Calculated properties

* Ga₃IrNi₂Hf₃ (space group #189): r²SCAN mean Bader charge (Hf) 1.64 e, mean Bader charge (Ni) -1.37 e, mean Bader charge (Ir) -1.63 e, mean Bader charge (Ga) -0.19 e
* Fe2Te4O11 (space group P21/c): HSE06 calculated least direct gap 3.40 eV, calculated band gap with spin-orbit coupling 3.38 eV
* ZrAc₂Tl₂Se₆ (space group #12): r²SCAN+rVV10 volume 33 Å³ per atom
* AlBaGe₃ (space group #42): r²SCAN shear modulus 26.8 GPa, Young's modulus 69.7 GPa, Poisson ratio 0.30, density 5.45 g/cm³, hydrostatic bulk modulus 58.3 GPa, universal anisotropy index 0.95
* AlInLa₄ (space group #12): r²SCAN (remark: metallic, and in good metals electrons carry most of the heat) bulk over shear modulus 1.65, longitudinal sound speed 3.30 km/s, transverse sound speed 1.91 km/s, mean sound speed 2.12 km/s, Debye temperature 201 K, minimum lattice thermal conductivity 0.40 W/(m K)
* CdCuTl₂Cl₆ (space group #87): HSE06 sizes of the largest moments within atomic spheres (Cu) 0.66 μB
* CdHg₂SrF₈ (space group #119): r²SCAN mean Bader charge (Sr) 1.72 e, mean Bader charge (Hg) 1.37 e, mean Bader charge (Cd) 1.54 e, mean Bader charge (F) -0.75 e
* Ga₂Cu₆Pt (space group #15): r²SCAN states at Fermi level with spin-orbit coupling 0.30 per eV per atom
* ScSbO₄ (space group #109), 121Sb Mössbauer spectroscopy: r²SCAN isomer shift against InSb (Sb) 8.11 mm/s, quadrupole coupling (Sb) -4.83 mm/s, field gradient Vzz (Sb) 11.0 ×10²¹ V/m², field gradient's asymmetry (Sb) 0.23
* SrSe₂ (space group #15): r²SCAN+rVV10 shifted to the HSE06 gap refractive index at 589 nm (perpendicular to the ab plane) 2.22, refractive index at 589 nm (along b) 3.35, refractive index at 589 nm (along a) 5.62
* NiFe5(PO4)6 (space group P1): r²SCAN+U shifted to the HSE06 gap refractive index at long wavelengths 2.09, electronic permittivity 4.35, refractive index at 589 nm 1.56, birefringence at long wavelengths 0.326, birefringence at 589 nm 0.533, onset of direct absorption at 1 per μm 1.48 eV
* Li5AlO4 (space group Pmmn): r²SCAN mean electron mass 0.59 electron masses
* KSrCrBr6 (space group P-31c): r²SCAN+U+rVV10 volume 33 Å³ per atom
* GdNa₉Si₄S₁₂ (space group #5): r²SCAN energy above hull 0.0 meV/atom, cohesive energy 3.95 eV/atom, density 2.56 g/cm³
* AuIr₃La₆ (space group #11): r²SCAN states at Fermi level with spin-orbit coupling 0.60 per eV per atom
* Cd₂BrCl₃ (space group #6): r²SCAN+rVV10 shifted to the HSE06 gap onset of direct absorption at 1 per μm 4.64 eV, calculated onset above band gap 0.26 eV, onset of direct absorption at 10 per μm 5.51 eV, direct absorption at 589 nm 0.00 per μm, efficiency of an ideal solar cell 0.5 μm thick by direct absorption 0.0 %
* Zn₂Zr₁₃ (space group #2): r²SCAN states at the Fermi level 0.84 per eV per atom
* CoRu3As8 (space group P2/m), 99Ru Mössbauer spectrum: r²SCAN mean isomer shift against Ru metal -0.41 mm/s
* CdTeF₆ (space group #148): r²SCAN hole mass (in the ab plane) 1.9 m_e, hole mass (along c) 1.4 m_e
* In₄Cu₂Y₃ (space group #12): r²SCAN width of hyperbolic range 0.00 eV, mean interband ε2 from 800 to 2500 nm 28
* LaMnAl3 (space group Pm-3m): r²SCAN (remark: metallic, and in good metals electrons carry most of the heat) bulk over shear modulus 1.26, longitudinal sound speed 5.52 km/s, transverse sound speed 3.43 km/s, mean sound speed 3.78 km/s, Debye temperature 413 K, minimum lattice thermal conductivity 0.93 W/(m K)
* CdBr (space group C2/m): HSE06 calculated band gap 2.9 eV
* Al₄BaNa₂Si₄O₁₆ (space group #45): r²SCAN nearest neighbours (Si–O) 1.61 Å, nearest neighbours (Al–O) 1.73 Å, nearest neighbours (Na–O) 2.37 Å, nearest neighbours (Ba–O) 2.75 Å
* NiCoY₆ (space group #26): r²SCAN site moments (Co) 0.43 μB, site moments (Ni) 0.09 μB
* SrMnB₂O₆ (space group #148): HSE06 calculated band gap 3.7 eV
* OsCs₂O₄ (space group #63): r²SCAN+rVV10 energy above hull 58 meV/atom, cohesive energy 4.59 eV/atom, density 5.16 g/cm³, formation energy with spin-orbit coupling -1.516 eV/atom
* RbKB₂F₈ (space group #166): r²SCAN quadrupole coupling size (K) 3.14 MHz, highest NQR line (K) 1.57 MHz, field gradient Vzz (B) -0.032 ×10²¹ V/m², field gradient's asymmetry (B) 0.00, quadrupole coupling size (B) 0.031 MHz, highest NQR line (B) 0.016 MHz
* W2CrAl (space group Immm): r²SCAN plasma frequency 2.50 eV, rms Fermi velocity 3.63 ×10⁵ m/s, resistivity times mean free path 31.0 ×10⁻¹⁶ Ω m², lowest plasma frequency 2.06 eV, highest plasma frequency 2.95 eV, resistivity times mean free path along best axis 23.8 ×10⁻¹⁶ Ω m²
* InAu₂PtSr (space group #44): r²SCAN reflectance (450 nm) 52 %, reflectance (550 nm) 54 %, reflectance (633 nm) 59 %, reflectance (650 nm) 60 %
* Tm₅Sb₃ (space group #62): r²SCAN+rVV10 mean Bader charge (Tm) 1.22 e, mean Bader charge (Sb) -1.97 e
* C₂H₃CuO₂ (space group #11): r²SCAN+rVV10 electrons per atom (filled shells, Cu 3d) 9.7, band centre from the valence band top (filled shells, Cu 3d) -1.69 eV, electrons per atom (filled shells, H 1s) 0.6, band centre from the valence band top (filled shells, H 1s) -7.14 eV, electrons per atom (filled shells, C 2p) 2.5, band centre from the valence band top (filled shells, C 2p) -7.42 eV
* GaLa₃ (space group #11): r²SCAN volume 31 Å³ per atom